First-principles data

## antipolar orthorhombic (Pbca) ZrO2 with Ca on 3.12% of the cation sites and compensating vacancies on 1.56% of the O sites, clamped to the polar phase's (001) plane at -1% biaxial strain, in its own lowest orientation, one quasi-random Zr31CaO63 cell
r²SCAN+rVV10 results
effective coordination number of Ca: 6.0
mean bond length of Ca: 2.298 Å
effective coordination number of Zr: 6.7
mean bond length of Zr: 2.140 Å
effective coordination number of O: 3.4
mean bond length of O: 2.141 Å

## polar Pca2₁ Hf$_{0.5}$Zr$_{0.5}$O$_{2}$ containing Ca on 3.12% of cation sites together with compensating O-site vacancies on 1.56% of O sites, (001) growth plane, -2% biaxial strain, disorder represented by a single quasi-random Zr$_{16}$Hf$_{15}$CaO$_{63}$ supercell
r²SCAN+rVV10 results
effective coordination number of Ca: 5.9
mean bond length of Ca: 2.276 Å
effective coordination number of Hf: 6.7
mean bond length of Hf: 2.113 Å
effective coordination number of Zr: 6.7
mean bond length of Zr: 2.128 Å